DFT results

crystal; symmetry; system; functional; remark; result
Fe2PdNi; I4/mmm; -; DFT-r2SCAN; -; "elastic constant C12 178.2 GPa; elastic constant C13 143.1 GPa; elastic constant C33 288.1 GPa; elastic constant C44 95.34 GPa; largest spin moment on one atom 3.101 μB; Poisson's ratio (Hill average) 0.336"
Ti2Ge; P4/nmm; -; DFT-r2SCAN; -; "lattice constant a 3.697 Å; lattice constant c 7.128 Å; density 5.737 g/cm³; mean distance to the nearest neighbour 2.626 Å; shortest distance between two atoms 2.615 Å"
KNa2Au3P2; R-3m; -; DFT-PBEsol; -; theoretical band gap 0.2 eV
BaAuZnIn; R3m; -; PET-MAD-S 1.6 (machine-learned potential); -; formation energy -0.5 eV per atom
IrNiSe4; C2/m; Cl at the Se position (Cl(Se)) (next to 2 Ir and 1 Ni), site fraction 1/24; BEEF-vdW; -; density of states within about 0.4 eV of the Fermi level 0.504 states/eV per atom
ordered Si1.5Ge0.5C3; Cm; -; DFT-r2SCAN; -; mean electron effective mass 0.35 electron masses
CaY4Pt5; -; (101)-cut slab, ~10 Å thick ({510} of the parent cubic lattice); DFT-PBEsol; -; work function 3.7 eV
KMnCl3 (potassium manganese chloride); P4/mbm; (100) face, 3.4 Å thick film; BLYP; "not the ground state; doubtful: it includes the strain energy of another functional's geometry"; surface energy 0.1 J/m²